Calculated properties

When K₂ScTlCl₆ (R3) (ordered R3 structure with 20% unlike-atom pairs) is calculated with r²SCAN, the volume per atom is 31 Å³/atom.